r2SCAN shifted to the HSE06 gap run on neodymium orthoantimonate in P2_1/c finished: static index of refraction (electronic only) = 1.96, electronic part of the relative permittivity (εel) = 3.86, refractive index at 589 nm = 2.00, double refraction at long wavelengths = 0.046, birefringence value (Δn) at λ = 589 nm = 0.047, V-number = 37
r2SCAN+rVV10 shifted to the HSE06 gap run on C7H20Cl3CoN4O5 in Pc finished: static index of refraction (electronic only) = 1.66, electronic part of the relative permittivity (εel) = 2.75, refractive index at 589 nm = 1.68, double refraction at long wavelengths = 0.019, birefringence value (Δn) at λ = 589 nm = 0.021, V-number = 51
r2SCAN+rVV10 shifted to the HSE06 gap run on CsNBr in P-3m1 finished: static index of refraction (electronic only) = 1.55, electronic part of the relative permittivity (εel) = 2.41, refractive index at 589 nm = 1.57, double refraction at long wavelengths = 0.044, birefringence value (Δn) at λ = 589 nm = 0.044, V-number = 41
r2SCAN shifted to the HSE06 gap run on La11Y5O24 in C2 finished: static index of refraction (electronic only) = 1.93, electronic part of the relative permittivity (εel) = 3.73, refractive index at 589 nm = 1.97, double refraction at long wavelengths = 0.002, birefringence value (Δn) at λ = 589 nm = 0.003, V-number = 38
r2SCAN+rVV10 shifted to the HSE06 gap run on AlC3NH8Cl2 in P-1 finished: static index of refraction (electronic only) = 1.60, electronic part of the relative permittivity (εel) = 2.57, refractive index at 589 nm = 1.62, double refraction at long wavelengths = 0.051, birefringence value (Δn) at λ = 589 nm = 0.054, V-number = 60
r2SCAN+rVV10 shifted to the HSE06 gap run on PaLiSb2S6 in R3 finished: static index of refraction (electronic only) = 2.82, electronic part of the relative permittivity (εel) = 7.95, refractive index at 589 nm = 3.20, double refraction at long wavelengths = 0.050, birefringence value (Δn) at λ = 589 nm = 0.106, direct absorption onset at α = 1 μm⁻¹ = 2.36 eV
r2SCAN shifted to the HSE06 gap run on Rb3Fr2IO6 in C2/m finished: static index of refraction (electronic only) = 1.78, electronic part of the relative permittivity (εel) = 3.16, refractive index at 589 nm = 1.81, double refraction at long wavelengths = 0.023, birefringence value (Δn) at λ = 589 nm = 0.028, V-number = 33
r2SCAN+rVV10 shifted to the HSE06 gap run on CaScInCl6 in P-31c finished: static index of refraction (electronic only) = 1.83, electronic part of the relative permittivity (εel) = 3.35, refractive index at 589 nm = 1.89, double refraction at long wavelengths = 0.002, birefringence value (Δn) at λ = 589 nm = 0.007, V-number = 19
r2SCAN+rVV10 shifted to the HSE06 gap run on CuVP2S6 in P1 finished: static index of refraction (electronic only) = 2.60, electronic part of the relative permittivity (εel) = 6.76, refractive index at 589 nm = 3.13, double refraction at long wavelengths = 0.427, birefringence value (Δn) at λ = 589 nm = 0.704, direct absorption onset at α = 1 μm⁻¹ = 2.04 eV
r2SCAN+U shifted to the HSE06 gap run on Ga2NiTeO6 in C2/c finished: static index of refraction (electronic only) = 2.06, electronic part of the relative permittivity (εel) = 4.22, refractive index at 589 nm = 2.11, double refraction at long wavelengths = 0.100, birefringence value (Δn) at λ = 589 nm = 0.113, V-number = 25
r2SCAN shifted to the HSE06 gap run on ReCaBa2O6 in P-1 finished: static index of refraction (electronic only) = 3.22, electronic part of the relative permittivity (εel) = 10.4, refractive index at 589 nm = 0.08, double refraction at long wavelengths = 1.008, birefringence value (Δn) at λ = 589 nm = 0.067, direct absorption onset at α = 1 μm⁻¹ = 1.33 eV
r2SCAN+rVV10 shifted to the HSE06 gap run on C2H10N12O in P-1 finished: static index of refraction (electronic only) = 1.76, electronic part of the relative permittivity (εel) = 3.09, refractive index at 589 nm = 1.79, double refraction at long wavelengths = 0.335, birefringence value (Δn) at λ = 589 nm = 0.369, V-number = 31
r2SCAN shifted to the HSE06 gap run on NaCaLaF6 in P3 finished: static index of refraction (electronic only) = 1.50, electronic part of the relative permittivity (εel) = 2.24, refractive index at 589 nm = 1.50, double refraction at long wavelengths = 0.006, birefringence value (Δn) at λ = 589 nm = 0.006, V-number = 100
r2SCAN+rVV10 shifted to the HSE06 gap run on BaNa4Sb2 in R-3m finished: static index of refraction (electronic only) = 2.87, electronic part of the relative permittivity (εel) = 8.26, refractive index at 589 nm = 4.34, double refraction at long wavelengths = 0.051, birefringence value (Δn) at λ = 589 nm = 0.069, direct absorption onset at α = 1 μm⁻¹ = 1.49 eV
r2SCAN+rVV10 shifted to the HSE06 gap run on Pb2LiCsBr6 in R3 finished: static index of refraction (electronic only) = 2.05, electronic part of the relative permittivity (εel) = 4.20, refractive index at 589 nm = 2.16, double refraction at long wavelengths = 0.018, birefringence value (Δn) at λ = 589 nm = 0.029, V-number = 12
r2SCAN shifted to the HSE06 gap run on K2Ga2O7B2 in P321 finished: static index of refraction (electronic only) = 1.57, electronic part of the relative permittivity (εel) = 2.47, refractive index at 589 nm = 1.59, double refraction at long wavelengths = 0.039, birefringence value (Δn) at λ = 589 nm = 0.041, V-number = 61